[r2SCAN] La2AgSi2 in No. 12: electronic density of states near the Fermi level (within about 0.4 eV) = 0.605 states/eV per atom
[LDA] Ta4WMo in P4/mmm, (110) surface, 4.5 Å film (remark: doubtful: it includes the strain energy of another functional's geometry): surface energy σ = 2.96 J/m^2